In2AlBSb4 (Amm2)
functional: DFT (PBEsol)
volume per atom: 28.6 Å³/atom

LiNbO3-type ZnTiO3 (R3c), Pt_{Zn}, on 1 of 8 sublattice sites
functional: rev-vdW-DF2
remark: doubtful: it includes the strain energy of another functional's geometry
substitution energy: 4.12 eV